Calculated properties

Task: estimate the DFT (PBEsol) result for the band of the C-C stretch of CH3 bonded to C (mixed with the C-C stretch of CH2 bonded to C and Si; one mode per cell) at the reacting site after the step Si-H* + Si(nPr)Cl3 → Si-Si(nPr)Cl2* + HCl on (2×1)-reconstructed Si(100) surface with each dimer atom capped by a single H (simulation cell of 1.2 nm²) (remark: not checked against measurements; the product may have lower forms; rough, from few k-points).
Answer: infrared intensity (per cell, summed over both in-plane directions) 3.3 km/mol

Task: estimate the DFT (PBEsol) result for the band of the bend of CH bonded to two C and Hf (the 5th highest in wavenumber of 6 such; 2 modes per cell) at the reacting site after the step O-H* + (O)2Hf(C5H5)(NMe2)* → (O)3Hf(C5H5)* + HNMe2 (earlier: HfCp(NMe2)3 binds at O-H and loses NMe2 as HNMe2, then the grafted group loses NMe2 as HNMe2 to another O-H) on amorphous SiO₂ with a surface OH density of 4.1 nm⁻² (simulation cell of 1.5 nm²) (remark: not checked against measurements; one small patch, and a learned potential made the glass; the product may have lower forms).
Answer: infrared intensity (per cell, field normal to the surface) 2.0 km/mol